{"formula": "monoclinic ordered Sn0.5Ge0.5S0.75Te0.25", "sg": "Pm, no. 6", "xc": "GW (G0W0@PBE)", "calculated bandgap [eV]": 0.67}